- Mo2SSeTe2 (#6), neutral Te-site vacancy (site 1 of 2), 36-atom cell, from the pure elements: hybrid DFT (HSE06) (remark: doubtful: it includes the strain energy of another functional's geometry) formation energy 2.58 eV
- tetragonal Cu$_{5}$GaAl$_{2}$ (I4/mmm, No. 139), (100)-oriented surface, 6.3 Å thick film: DFT (PBEsol) workfunction 4.66 eV
- orthorhombic Cs$_{3}$AuGe$_{4}$ (Pmmn, No. 59), (100)-oriented surface, 14.2 Å thick film: hybrid DFT (HSE06) calculated band gap 0.91 eV
- chalcopyrite AgGaS$_{2}$, Cd$_\text{Ga}$, 1 in every 8 substituted: r²SCAN+rVV10 (remark: doubtful) total spin moment m$_{s}$ of the cell 0.409 μ_B, highest spin moment of any atom 0.020 μ_B
- tetragonal BeGeN$_{2}$ (I$\bar{4}$2d, No. 122), (110)-oriented surface, 7.4 Å thick film: DFT (r2SCAN) E$_{surf}$ 2.33 J/m²
- triclinic ZnCdAs$_{2}$O$_{7}$ (P1, No. 1): MACE-MPA-0 (machine-learned potential) E$_{form}$ -1.43 eV/atom
- triclinic MgZn$_{5}$SeTe$_{5}$ (P1, No. 1), Ga$_\text{Zn}$ (site 1 of 5), 1 in every 10 substituted: DFT (r2SCAN) a-axis length 4.317 Å, lattice constant b 7.133 Å, unit-cell parameter c 11.41 Å, avg. dopant–NN distance (4 neighbors) 2.745 Å, change in average atomic volume 1.500 %
- orthorhombic CaCu$_{2}$O$_{3}$ (Pmmn, No. 59), Ta$_\text{Ca}$, 1 in every 8 substituted: hybrid DFT (HSE06) N(E) within ~0.4 eV of E$_{F}$ 0.182 states/eV per atom